DFT results

| Formula | Space group | Case | Theory | Result |
|---|---|---|---|---|
| HfZnAl2 | No. 123 | - | r2SCAN+SOC | electronic DOS in a window of about ±0.4 eV centered on the Fermi energy 0.238 states/eV per atom |
| NiAs-type aluminum phosphide | No. 194 | Ir incorporated on the Al sublattice, 6.25% Ir doping | r2SCAN+SOC | electronic DOS in a window of about ±0.4 eV centered on the Fermi energy 0.112 states/eV per atom |
| MoCuAl2 | No. 123 | In incorporated on the Al sublattice, 6.25% In doping | hybrid DFT (HSE06) | electronic DOS in a window of about ±0.4 eV centered on the Fermi energy 0.239 states/eV per atom; spin polarization near the Fermi level 29.11 %; max. atomic spin moment ms 0.669 μB |
| Ir2Ni3Cu3Al8 | No. 99 | - | DFT (LDA) | electronic DOS in a window of about ±0.4 eV centered on the Fermi energy 0.336 states/eV per atom |
| YNi2Al3 | P6/mmm | Ga substituting for Al (site 1 of 2), 1 in 18 | DFT (LDA) | electronic DOS in a window of about ±0.4 eV centered on the Fermi energy 0.466 states/eV per atom |
| Pd5Ni | No. 12 | - | hybrid DFT (HSE06) | electronic DOS in a window of about ±0.4 eV centered on the Fermi energy 0.525 states/eV per atom; spin polarization near the Fermi level -51.89 %; max. atomic spin moment ms 1.565 μB |
| La8IrPt5 | No. 82 | Hf incorporated on the La sublattice (next to 3 Pt), 12.5% Hf doping | hybrid DFT (HSE06) | electronic DOS in a window of about ±0.4 eV centered on the Fermi energy 0.587 states/eV per atom |
| FeGa5 | No. 140 | Si incorporated on the Ga sublattice (2-fold site), 1-in-20 replacement | DFT (r2SCAN) | electronic DOS in a window of about ±0.4 eV centered on the Fermi energy 0.453 states/eV per atom; spin polarization near the Fermi level -39.64 %; max. atomic spin moment ms 1.361 μB |
| MnCo2Ge | No. 225 | As incorporated on the Mn sublattice, 12.5% As doping | BLYP | electronic DOS in a window of about ±0.4 eV centered on the Fermi energy 0.413 states/eV per atom; spin polarization near the Fermi level 42.08 %; total spin moment per cell 38.06 μB; max. atomic spin moment ms 3.102 μB |
| MgYGe | No. 139 | Sn incorporated on the Ge sublattice, 1-in-10 replacement | r2SCAN+SOC | electronic DOS in a window of about ±0.4 eV centered on the Fermi energy 0.317 states/eV per atom |
| CaY2HfAs4 | P2/m | neutral Y vacancy (site 1 of 2), 32-atom cell | r2SCAN+SOC | electronic DOS in a window of about ±0.4 eV centered on the Fermi energy 0.287 states/eV per atom |
| Hf2Nb4CN5 | P3m1 | neutral Hf vacancy (next to 3 C and 3 N), 48-atom cell | DFT (PBEsol) | electronic DOS in a window of about ±0.4 eV centered on the Fermi energy 0.303 states/eV per atom |
| AgCuZn2 | I-4m2 | neutral Ag-on-Zn antisite (site 1 of 2), 36-atom cell | HISS | electronic DOS in a window of about ±0.4 eV centered on the Fermi energy 0.192 states/eV per atom |
| Ni2In3Au5Ag2 | No. 44 | - | DFT (PBEsol) | electronic DOS in a window of about ±0.4 eV centered on the Fermi energy 0.435 states/eV per atom |
| CdHg3S4 | No. 221 | - | mTASK | electronic DOS in a window of about ±0.4 eV centered on the Fermi energy 0.275 states/eV per atom |
| Fe4CoGe2 | No. 166 | neutral Co on the Fe site (next to 3 Co, 7 Fe and 4 Ge), supercell of 28 atoms | DFT (r2SCAN) | electronic DOS in a window of about ±0.4 eV centered on the Fermi energy 0.557 states/eV per atom; spin polarization near the Fermi level -35.25 %; total spin moment per cell 43.67 μB; max. atomic spin moment ms 2.814 μB |
| Sc3ZrGe2C2 | P3m1 | Ti substituting for Sc (site 1 of 3), 1 in 12 | optB88-vdW | electronic DOS in a window of about ±0.4 eV centered on the Fermi energy 0.284 states/eV per atom |
| Nb2TiVO8 | Cmmm | - | AM05 | electronic DOS in a window of about ±0.4 eV centered on the Fermi energy 0.467 states/eV per atom; spin polarization near the Fermi level 58.63 %; max. atomic spin moment ms 1.880 μB |
| In4N3As | Pmm2 | Si substituting for In (next to 2 N), 1 in 16 | r2SCAN+SOC | electronic DOS in a window of about ±0.4 eV centered on the Fermi energy 0.074 states/eV per atom |
| TaMo15 | No. 221 | Pb incorporated on the Mo sublattice (site 2 of 4), 1-in-30 replacement | SOGGA | electronic DOS in a window of about ±0.4 eV centered on the Fermi energy 0.589 states/eV per atom |
| PdTa2Te6 | No. 12 | - | r2SCAN+rVV10 | electronic DOS in a window of about ±0.4 eV centered on the Fermi energy 0.266 states/eV per atom |
| IrSn2 | Fm-3m | Zn substituting for Sn, 1 in 16 | SCAN | electronic DOS in a window of about ±0.4 eV centered on the Fermi energy 0.449 states/eV per atom |
| Ti6FeIn2 | No. 189 | Zr incorporated on the Ti sublattice (13-fold site), 1-in-18 replacement | hybrid DFT (HSE06) | electronic DOS in a window of about ±0.4 eV centered on the Fermi energy 0.724 states/eV per atom |
| dinickel germanide | No. 194 | Ta incorporated on the Ge sublattice, 16.7% Ta doping | r2SCAN+SOC | electronic DOS in a window of about ±0.4 eV centered on the Fermi energy 0.495 states/eV per atom |
| mitrofanovite Pt3Te4 | - | - | r2SCAN+SOC | electronic DOS in a window of about ±0.4 eV centered on the Fermi energy 0.330 states/eV per atom |
| SrZn3Ga9 | No. 2 | neutral interstitial H, supercell of 26 atoms | GAM | electronic DOS in a window of about ±0.4 eV centered on the Fermi energy 0.333 states/eV per atom |
| HfZr6In | No. 123 | neutral missing Zr atom (next to 4 In and 8 Zr), supercell of 32 atoms | DFT (r2SCAN) | electronic DOS in a window of about ±0.4 eV centered on the Fermi energy 1.141 states/eV per atom |
| trivanadium tetrasulfide | No. 176 | Bi incorporated on the vanadium sublattice, 1-in-12 replacement | rVV10 | electronic DOS in a window of about ±0.4 eV centered on the Fermi energy 0.565 states/eV per atom |
| Sr2Pt4GaAl3 | P-4m2 | neutral Al vacancy (5-fold site), 30-atom cell | r2SCAN+D3(BJ)-ATM | electronic DOS in a window of about ±0.4 eV centered on the Fermi energy 0.431 states/eV per atom |
| SrNiCuGa | R3m | Li substituting for Cu, 1 in 8 | hybrid DFT (HSE06) | electronic DOS in a window of about ±0.4 eV centered on the Fermi energy 0.448 states/eV per atom |
| In3Ga3N5As | Cm | C substituting for N (site 4 of 5), 1 in 15 | HSE12s | electronic DOS in a window of about ±0.4 eV centered on the Fermi energy 0.030 states/eV per atom |
| Sc2MoGa5 | No. 107 | - | DFT (LDA) | electronic DOS in a window of about ±0.4 eV centered on the Fermi energy 0.441 states/eV per atom |